With DFT-r2SCAN, we obtain for Sr3PdO4 [Pmm2] an enthalpy of formation of -2.41 eV atom⁻¹.